Formula, Space group, Theory, Result
YAgS2, I4_1md, "r2SCAN, of the electrons alone, at long wavelengths", birefringence Δn 0.130; refraction index 2.634
CuZn4PS3, R3m, r2SCAN, magnetic moment 0.00 Bohr magnetons per atom